Computed values

Q: What does PBEsol give for CaMgSi2P4 (space group I-4)?
A: The E_form is -0.52 eV per atom.

Q: What does LDA give for NbScC2 (space group R-3m) (on the lattice of TiNbC2)?
A: The near-Fermi-level density of states (DOS, window half-width ≈ 0.2 eV) is 0.150 states/eV per atom.